DFT results

AuCaLaSi3(012) slab (#69)
functional: r²SCAN
E_surf: 0.97 J/m^2

HfO3Zn(10-14) slab (#167)
functional: r²SCAN
E_surf: 1.38 J/m^2